DFT results

PBEsol on r2SCAN+rVV10 geometries predicts that Ta-for-Zr substitution at the (010)-plane 180° ferroelectric domain wall in o-phase (Pca2_1) ZrO2 (defect of charge +1 at (0, 0, 0) in paraelectric parent coordinates, one per 54 Å² of Pbca-like wall, tetragonal pattern inverted, polar layers unshifted, oxygen traversing the cation plane as the wall advances) (remark: not checked against measurements; uncorrected for its images' field, which can attract the wall) has an energy barrier for the domain wall to step through the defect in the easier direction of 0.779 eV, a migration barrier for the domain-wall step through the defect, harder direction of 0.790 eV, an overall DW propagation barrier across the defect site (easier direction) of 0.815 eV and a highest overall energy barrier for domain-wall motion past the defect in the harder direction of 0.815 eV.

LDA on r2SCAN+rVV10 geometries gives Sn dopant on the Ti sublattice at the (100)-plane 180° domain wall in tetragonal PbTiO3 (a and b fixed to the SrTiO3 lattice, q = 0, defect site (0.5, 0.5, 0.5) in the paraelectric reference cell, 65 Å² of wall per defect, wall kept planar as it moves) (remark: not checked against measurements; may not be converged with the cell's length) an energy barrier for the domain wall to step through the defect in the easier direction of 0.233 eV, a migration barrier for the domain-wall step through the defect, harder direction of 0.233 eV, an overall DW propagation barrier across the defect site (easier direction) of 0.471 eV, a highest overall energy barrier for domain-wall motion past the defect in the harder direction of 0.473 eV and an activation energy for motion of an equal area of pristine domain wall of 0.360 eV.

r2SCAN+rVV10 predicts that a vacant O site at the 180° domain wall lying in the (010) plane of the polar o-phase (Pca2₁) of Hf0.5Zr0.5O2 (with the tetragonal pattern kept and the polar layers in register, cations ordered in planes that alternate along c, at +1% biaxial strain across the polar axis, charge 0, defect at (0.25, 0.75, 0.25) of the non-polar parent's cell, 3-fold O site, one defect per 53 Å² of wall, wall moving with oxygen staying in its cation tetrahedron) (remark: not checked against measurements) has an energy barrier for the domain wall to step through the defect in the easier direction of 0.053 eV, a migration barrier for the domain-wall step through the defect, harder direction of 0.064 eV, an overall DW propagation barrier across the defect site (easier direction) of 0.257 eV, a highest overall energy barrier for domain-wall motion past the defect in the harder direction of 0.280 eV and an activation energy for motion of an equal area of pristine domain wall of 0.187 eV.

LDA on r2SCAN+rVV10 geometries predicts that Ta in place of Hf paired with N in place of O at the 180° domain wall on (010) in polar orthorhombic (Pca21) HfO2 (wall without tetragonal-mode reversal or polar-layer shift, moving with O kept inside its metal tetrahedron, one q = 0 complex per 53 Å² of wall, located at (0, 0, 0) and (0.25, -0.25, 0.25) in the non-polar parent cell, 3-fold O site) (remark: not checked against measurements; no true barrier, as the top lies below an end in this method) has an energy barrier for the domain wall to step through the defect in the easier direction of -0.001 eV and a migration barrier for the domain-wall step through the defect, harder direction of 0.207 eV.

LDA on r2SCAN+rVV10 geometries predicts that La_Hf–V_O complex at the 180° (010) domain wall in orthorhombic Pca2_1 Hf0.5Zr0.5O2 (cations ordered in alternating (001) layers, Pbca-type wall reversing the tetragonal pattern but keeping polar-layer registry, q = +1 complex involving a 3-coordinate O site, at (0, 0, 0) and (0.25, -0.25, 0.25) in the paraelectric parent cell, one per 53 Å² of wall, switching path with O going through the cation plane) (remark: not checked against measurements; the defect's form is only metastable; uncorrected for its images' field, which can attract the wall) has an energy barrier for the domain wall to step through the defect in the easier direction of 0.746 eV, a migration barrier for the domain-wall step through the defect, harder direction of 0.930 eV, an overall DW propagation barrier across the defect site (easier direction) of 0.926 eV and a highest overall energy barrier for domain-wall motion past the defect in the harder direction of 0.992 eV.

PBEsol on r2SCAN+rVV10 geometries gives Sc in place of Al paired with a vacancy of N at the 180° domain wall on (10-10) in wurtzite AlN (the zigzag inversion boundary IDB*, charge +1, defect at (0.333, 0.667, 0) and (0.333, 0.667, -0.5) of the non-polar parent's cell, one defect per 93 Å² of wall, wall moving held flat) (remark: not checked against measurements; uncorrected for its images' field, which can attract the wall) an energy barrier for the domain wall to step through the defect in the easier direction of 2.775 eV, a migration barrier for the domain-wall step through the defect, harder direction of 3.072 eV, an overall DW propagation barrier across the defect site (easier direction) of 3.153 eV and a highest overall energy barrier for domain-wall motion past the defect in the harder direction of 3.321 eV.

PBEsol on r2SCAN+rVV10 geometries predicts that W in place of Ti at the 180° domain wall on (100) in tetragonal PbTiO3 (with a and b clamped to SrTiO3, charge +2, defect at (0.5, 0.5, 0.5) of the non-polar parent's cell, one defect per 65 Å² of wall, wall moving held flat) (remark: not checked against measurements; uncorrected for its images' field, which can attract the wall) has an energy barrier for the domain wall to step through the defect in the easier direction of 0.371 eV, a migration barrier for the domain-wall step through the defect, harder direction of 0.372 eV, an overall DW propagation barrier across the defect site (easier direction) of 0.371 eV and a highest overall energy barrier for domain-wall motion past the defect in the harder direction of 0.372 eV.

HSE06 on r2SCAN+rVV10 geometries gives N-for-O substitution at the (110)-plane 180° ferroelectric domain wall in o-phase (Pca2_1) Hf0.5Zr0.5O2 (with the tetragonal pattern reversed and the polar layers in register, cations ordered in planes that alternate along c, charge -1, defect at (0.25, 0.75, 0.25) of the non-polar parent's cell, 3-fold O site, one defect per 74 Å² of wall, wall moving with oxygen crossing the cation plane) (remark: not checked against measurements; depends on the cell's width; uncorrected for its images' field, which can attract the wall) an energy barrier for the domain wall to step through the defect in the easier direction of 0.251 eV, a migration barrier for the domain-wall step through the defect, harder direction of 0.385 eV, an overall DW propagation barrier across the defect site (easier direction) of 0.403 eV and a highest overall energy barrier for domain-wall motion past the defect in the harder direction of 0.404 eV.

PBEsol on r2SCAN+rVV10 geometries gives La in place of Al at the 180° domain wall on (11-20) in wurtzite AlN (the armchair inversion boundary, charge 0, one defect per 107 Å² of wall, wall moving held flat) (remark: not checked against measurements) an energy barrier for the domain wall to step through the defect in the easier direction of 1.691 eV, a migration barrier for the domain-wall step through the defect, harder direction of 1.691 eV, an overall DW propagation barrier across the defect site (easier direction) of 2.043 eV, a highest overall energy barrier for domain-wall motion past the defect in the harder direction of 2.043 eV and an activation energy for motion of an equal area of pristine domain wall of 1.873 eV.

PBEsol on r2SCAN+rVV10 geometries gives wurtzite AlN with O replacing N at the 180° domain wall on (10-10) (zigzag IDB*, defect charge +1 e, 1 defect/93 Å² of domain wall, wall constrained to stay flat while moving) (remark: not checked against measurements; uncorrected for its images' field, which can attract the wall) an energy barrier for the domain wall to step through the defect in the easier direction of 2.676 eV, a migration barrier for the domain-wall step through the defect, harder direction of 2.877 eV, an overall DW propagation barrier across the defect site (easier direction) of 3.002 eV and a highest overall energy barrier for domain-wall motion past the defect in the harder direction of 3.027 eV.

PBEsol on r2SCAN+rVV10 geometries predicts that Nb dopant on the Ti sublattice at the (100)-plane 180° domain wall in tetragonal PbTiO3 (a and b fixed to the SrTiO3 lattice, q = +1, defect site (0.5, 0.5, 0.5) in the paraelectric reference cell, 145 Å² of wall per defect, wall kept planar as it moves) (remark: not checked against measurements; uncorrected for its images' field, which can attract the wall) has an energy barrier for the domain wall to step through the defect in the easier direction of 0.719 eV, a migration barrier for the domain-wall step through the defect, harder direction of 0.719 eV, an overall DW propagation barrier across the defect site (easier direction) of 0.787 eV and a highest overall energy barrier for domain-wall motion past the defect in the harder direction of 0.787 eV.

HSE06 on r2SCAN+rVV10 geometries predicts that a proton bound to O at the 180° domain wall on (11-20) in R3c LiTaO3 (on the Y wall with the defect in charge state +1 at (0.25, 0.625, 0.875) of the paraelectric parent's rhombohedral cell, one defect every 81 Å² of wall) (remark: not checked against measurements; uncorrected for its images' field, which can attract the wall) has an energy barrier for the domain wall to step through the defect in the easier direction of 0.036 eV, a migration barrier for the domain-wall step through the defect, harder direction of 0.044 eV, an overall DW propagation barrier across the defect site (easier direction) of 0.613 eV and a highest overall energy barrier for domain-wall motion past the defect in the harder direction of 0.634 eV.

r2SCAN on r2SCAN+rVV10 geometries gives a (21-30) 180° domain wall decorated with a nitrogen vacancy in wurtzite AlN (IDB*-type boundary kinked every 2½ cells, advancing by displacement of its kinks, defect in the +3 charge state, 82 Å² of wall per defect) (remark: not checked against measurements; one structure has almost no gap; uncorrected for its images' field, which can attract the wall) an energy barrier for the domain wall to step through the defect in the easier direction of 0.570 eV, a migration barrier for the domain-wall step through the defect, harder direction of 0.581 eV, an overall DW propagation barrier across the defect site (easier direction) of 1.593 eV and a highest overall energy barrier for domain-wall motion past the defect in the harder direction of 2.052 eV.

PBEsol on r2SCAN+rVV10 geometries gives wurtzite GaN with Y replacing Ga at the 180° domain wall on (21-30) (IDB*-type boundary kinked every 2½ cells, advancing by displacement of its kinks, defect in the 0 charge state, 87 Å² of wall per defect) (remark: not checked against measurements) an energy barrier for the domain wall to step through the defect in the easier direction of 0.805 eV, a migration barrier for the domain-wall step through the defect, harder direction of 0.818 eV, an overall DW propagation barrier across the defect site (easier direction) of 1.250 eV, a highest overall energy barrier for domain-wall motion past the defect in the harder direction of 1.325 eV and an activation energy for motion of an equal area of pristine domain wall of 1.095 eV.

PBEsol on r2SCAN+rVV10 geometries predicts that F-for-O substitution at the (010)-plane 180° ferroelectric domain wall in o-phase (Pca2_1) HfO2 (opposite tetragonal-mode signs in the two domains, no polar-layer offset (locally Pbca), q = +1, defect at nonpolar parent coordinates (0.25, 0.25, 0.25), 4-coordinate O site, 53 Å² of DW per defect, DW motion with O crossing the cation plane) (remark: not checked against measurements; uncorrected for its images' field, which can attract the wall) has an energy barrier for the domain wall to step through the defect in the easier direction of 0.894 eV, a migration barrier for the domain-wall step through the defect, harder direction of 0.921 eV, an overall DW propagation barrier across the defect site (easier direction) of 0.935 eV and a highest overall energy barrier for domain-wall motion past the defect in the harder direction of 0.935 eV.

LDA on r2SCAN+rVV10 geometries predicts that wurtzite AlN with Nd replacing Al at the 180° domain wall on (10-10) (zigzag IDB*, defect charge 0 e, 1 defect/93 Å² of domain wall, wall constrained to stay flat while moving) (remark: not checked against measurements) has an energy barrier for the domain wall to step through the defect in the easier direction of 3.219 eV, a migration barrier for the domain-wall step through the defect, harder direction of 3.297 eV, an overall DW propagation barrier across the defect site (easier direction) of 3.322 eV, a highest overall energy barrier for domain-wall motion past the defect in the harder direction of 3.357 eV and an activation energy for motion of an equal area of pristine domain wall of 2.976 eV.

LDA on r2SCAN+rVV10 geometries gives wurtzite GaN with As replacing N at the 180° domain wall on (21-30) (IDB*-type boundary kinked every 2½ cells, advancing by displacement of its kinks, defect in the 0 charge state, 87 Å² of wall per defect) (remark: not checked against measurements) an energy barrier for the domain wall to step through the defect in the easier direction of 0.889 eV, a migration barrier for the domain-wall step through the defect, harder direction of 0.899 eV, an overall DW propagation barrier across the defect site (easier direction) of 1.266 eV, a highest overall energy barrier for domain-wall motion past the defect in the harder direction of 1.302 eV and an activation energy for motion of an equal area of pristine domain wall of 1.146 eV.

PBEsol on r2SCAN+rVV10 geometries predicts that Gd-for-Hf substitution at the (100)-plane 180° ferroelectric domain wall in o-phase (Pca2_1) Hf0.5Zr0.5O2 (with the tetragonal pattern reversed and the polar layers in register, cations ordered in planes that alternate along c, charge -1, defect at (0, 0, 0) of the non-polar parent's cell, one defect per 51 Å² of wall, wall moving with oxygen crossing the cation plane) (remark: not checked against measurements; uncorrected for its images' field, which can attract the wall) has an energy barrier for the domain wall to step through the defect in the easier direction of 0.014 eV, a migration barrier for the domain-wall step through the defect, harder direction of 0.188 eV, an overall DW propagation barrier across the defect site (easier direction) of 0.304 eV and a highest overall energy barrier for domain-wall motion past the defect in the harder direction of 0.309 eV.

HSE06 on r2SCAN+rVV10 geometries gives C-for-O substitution at the (010)-plane 180° ferroelectric domain wall in o-phase (Pca2_1) Hf0.5Zr0.5O2 (with tetragonal displacements inverted across the wall and no slip of the polar layers, giving local Pbca order, alternating cation planes normal to c, charge state -2, 3-fold coordinated oxygen site at (0.25, 0.75, 0.25) in reduced coordinates of the nonpolar parent, 53 Å² of wall per defect, wall motion taking oxygen across the cation plane) (remark: not checked against measurements; uncorrected for its images' field, which can attract the wall) an energy barrier for the domain wall to step through the defect in the easier direction of 0.802 eV, a migration barrier for the domain-wall step through the defect, harder direction of 0.872 eV, an overall DW propagation barrier across the defect site (easier direction) of 1.085 eV and a highest overall energy barrier for domain-wall motion past the defect in the harder direction of 1.090 eV.

r2SCAN on r2SCAN+rVV10 geometries gives N-for-O substitution at the (100)-plane 180° ferroelectric domain wall in o-phase (Pca2_1) ZrO2 (with the tetragonal pattern reversed and the polar layers in register, charge -1, defect at (0.25, 0.25, 0.25) of the non-polar parent's cell, 4-fold O site, one defect per 51 Å² of wall, wall moving with oxygen crossing the cation plane) (remark: not checked against measurements; uncorrected for its images' field, which can attract the wall) an energy barrier for the domain wall to step through the defect in the easier direction of 0.034 eV, a migration barrier for the domain-wall step through the defect, harder direction of 0.172 eV, an overall DW propagation barrier across the defect site (easier direction) of 0.237 eV and a highest overall energy barrier for domain-wall motion past the defect in the harder direction of 0.240 eV.

HSE06 on r2SCAN+rVV10 geometries gives Bi-for-Hf substitution at the (010)-plane 180° ferroelectric domain wall in o-phase (Pca2_1) Hf0.5Zr0.5O2 (wall: locally Pbca with tetragonal pattern reversed and polar layers in register, cation order: alternating planes along c, charge: -1, defect position: (0, 0, 0) in nonpolar parent cell, wall area per defect: 53 Å², wall motion: O crosses cation plane) (remark: not checked against measurements; uncorrected for its images' field, which can attract the wall) an energy barrier for the domain wall to step through the defect in the easier direction of 0.928 eV, a migration barrier for the domain-wall step through the defect, harder direction of 0.987 eV, an overall DW propagation barrier across the defect site (easier direction) of 0.928 eV and a highest overall energy barrier for domain-wall motion past the defect in the harder direction of 0.995 eV.

PBEsol on r2SCAN+rVV10 geometries gives La-for-Hf substitution at the (010)-plane 180° ferroelectric domain wall in o-phase (Pca2_1) HfO2 (defect of charge -1 at (0, 0, 0) in paraelectric parent coordinates, one per 106 Å² of Pbca-like wall, tetragonal pattern inverted, polar layers unshifted, oxygen traversing the cation plane as the wall advances) (remark: not checked against measurements; uncorrected for its images' field, which can attract the wall) an energy barrier for the domain wall to step through the defect in the easier direction of 1.483 eV, a migration barrier for the domain-wall step through the defect, harder direction of 1.584 eV, an overall DW propagation barrier across the defect site (easier direction) of 1.607 eV and a highest overall energy barrier for domain-wall motion past the defect in the harder direction of 1.683 eV.

r2SCAN on r2SCAN+rVV10 geometries gives Zr substituting for Nb at a (11-20)-oriented 180° domain wall in R3c LiNbO3 (on the Y wall with the defect in charge state -1 at (0.5, 0.5, 0.5) of the paraelectric parent's rhombohedral cell, one defect every 82 Å² of wall) (remark: not checked against measurements; uncorrected for its images' field, which can attract the wall) an energy barrier for the domain wall to step through the defect in the easier direction of 0.119 eV, a migration barrier for the domain-wall step through the defect, harder direction of 0.120 eV, an overall DW propagation barrier across the defect site (easier direction) of 0.319 eV and a highest overall energy barrier for domain-wall motion past the defect in the harder direction of 0.320 eV.

r2SCAN+rVV10 predicts that Gd-for-Hf substitution at the (100)-plane 180° ferroelectric domain wall in o-phase (Pca2_1) HfO2 (with the tetragonal pattern reversed and the polar layers in register, charge -1, defect at (0, 0, 0) of the non-polar parent's cell, one defect per 51 Å² of wall, wall moving with oxygen crossing the cation plane) (remark: not checked against measurements; uncorrected for its images' field, which can attract the wall) has an energy barrier for the domain wall to step through the defect in the easier direction of 0.026 eV, a migration barrier for the domain-wall step through the defect, harder direction of 0.243 eV, an overall DW propagation barrier across the defect site (easier direction) of 0.358 eV and a highest overall energy barrier for domain-wall motion past the defect in the harder direction of 0.359 eV.

LDA on r2SCAN+rVV10 geometries gives wurtzite AlN with H replacing N at the 180° domain wall on (10-10) (zigzag IDB*, defect charge +2 e, 1 defect/93 Å² of domain wall, wall constrained to stay flat while moving) (remark: not checked against measurements; uncorrected for its images' field, which can attract the wall) an energy barrier for the domain wall to step through the defect in the easier direction of 2.361 eV, a migration barrier for the domain-wall step through the defect, harder direction of 3.110 eV, an overall DW propagation barrier across the defect site (easier direction) of 3.539 eV and a highest overall energy barrier for domain-wall motion past the defect in the harder direction of 3.607 eV.

r2SCAN on r2SCAN+rVV10 geometries predicts that Ta in place of Li at the 180° domain wall on (11-20) in R3c LiTaO3 (the Y wall, charge +4, defect at (0.25, 0.25, 0.25) of the non-polar parent's rhombohedral cell, one defect per 81 Å² of wall) (remark: not checked against measurements; the periodic cell distorts the wall's potential step; uncorrected for its images' field, which can attract the wall) has an energy barrier for the domain wall to step through the defect in the easier direction of 1.245 eV, a migration barrier for the domain-wall step through the defect, harder direction of 1.259 eV, an overall DW propagation barrier across the defect site (easier direction) of 1.265 eV and a highest overall energy barrier for domain-wall motion past the defect in the harder direction of 1.307 eV.

r2SCAN on r2SCAN+rVV10 geometries predicts that wurtzite AlN with P replacing N at the 180° domain wall on (10-10) (zigzag IDB*, defect charge 0 e, 1 defect/93 Å² of domain wall, wall constrained to stay flat while moving) (remark: not checked against measurements) has an energy barrier for the domain wall to step through the defect in the easier direction of 3.306 eV, a migration barrier for the domain-wall step through the defect, harder direction of 3.334 eV, an overall DW propagation barrier across the defect site (easier direction) of 3.446 eV, a highest overall energy barrier for domain-wall motion past the defect in the harder direction of 3.477 eV and an activation energy for motion of an equal area of pristine domain wall of 3.110 eV.

r2SCAN+rVV10 predicts that a (10-10) 180° domain wall decorated with an oxygen vacancy in wurtzite ZnO (zigzag IDB*, defect charge 0 e, 1 defect/101 Å² of domain wall, wall constrained to stay flat while moving) (remark: not checked against measurements) has an energy barrier for the domain wall to step through the defect in the easier direction of 1.421 eV, a migration barrier for the domain-wall step through the defect, harder direction of 1.462 eV, an overall DW propagation barrier across the defect site (easier direction) of 1.596 eV, a highest overall energy barrier for domain-wall motion past the defect in the harder direction of 1.597 eV and an activation energy for motion of an equal area of pristine domain wall of 1.500 eV.

r2SCAN+rVV10 gives W-for-Zr substitution at the (010)-plane 180° ferroelectric domain wall in o-phase (Pca2_1) ZrO2 (defect of charge +2 at (0, 0, 0) in paraelectric parent coordinates, one per 54 Å² of Pbca-like wall, tetragonal pattern inverted, polar layers unshifted, oxygen traversing the cation plane as the wall advances) (remark: not checked against measurements; uncorrected for its images' field, which can attract the wall) an energy barrier for the domain wall to step through the defect in the easier direction of 0.818 eV, a migration barrier for the domain-wall step through the defect, harder direction of 0.841 eV, an overall DW propagation barrier across the defect site (easier direction) of 0.919 eV and a highest overall energy barrier for domain-wall motion past the defect in the harder direction of 0.920 eV.

r2SCAN+rVV10 gives Sc-for-Hf substitution at the (100)-plane 180° ferroelectric domain wall in o-phase (Pca2_1) Hf0.5Zr0.5O2 (with the tetragonal pattern reversed and the polar layers in register, cations ordered in planes that alternate along c, charge -1, defect at (0, 0, 0) of the non-polar parent's cell, one defect per 51 Å² of wall, wall moving with oxygen crossing the cation plane) (remark: not checked against measurements; uncorrected for its images' field, which can attract the wall) an energy barrier for the domain wall to step through the defect in the easier direction of 0.024 eV, a migration barrier for the domain-wall step through the defect, harder direction of 0.156 eV, an overall DW propagation barrier across the defect site (easier direction) of 0.168 eV and a highest overall energy barrier for domain-wall motion past the defect in the harder direction of 0.207 eV.

r2SCAN on r2SCAN+rVV10 geometries gives wurtzite AlN with B replacing Al at the 180° domain wall on (21-30) (inversion domain boundary (IDB*) stepping via migration of its kinks, kink spacing 2½ cells, +2% biaxial strain normal to the polar axis, q = 0, 82 Å² of wall per defect) (remark: not checked against measurements) an energy barrier for the domain wall to step through the defect in the easier direction of 0.620 eV, a migration barrier for the domain-wall step through the defect, harder direction of 0.624 eV, an overall DW propagation barrier across the defect site (easier direction) of 0.995 eV, a highest overall energy barrier for domain-wall motion past the defect in the harder direction of 0.996 eV and an activation energy for motion of an equal area of pristine domain wall of 0.843 eV.

PBEsol on r2SCAN+rVV10 geometries predicts that Fe in place of Al at the 180° domain wall on (10-10) in wurtzite AlN (the zigzag inversion boundary IDB*, charge 0, one defect per 93 Å² of wall, wall moving held flat) (remark: not checked against measurements) has an energy barrier for the domain wall to step through the defect in the easier direction of 2.742 eV, a migration barrier for the domain-wall step through the defect, harder direction of 2.824 eV, an overall DW propagation barrier across the defect site (easier direction) of 2.927 eV, a highest overall energy barrier for domain-wall motion past the defect in the harder direction of 2.946 eV and an activation energy for motion of an equal area of pristine domain wall of 2.868 eV.